Calculated properties

GGA-PBEsol predicts that Pb5Se4Te in C2/m (remark: doubtful: the gap is so narrow that the bands may be inverted) has a hole mass (harmonic mean over directions) of 0.100 m_e. MVS predicts that YSc2AlInN5 in #8 has a hole mass (harmonic mean over directions) of 0.554 m_e.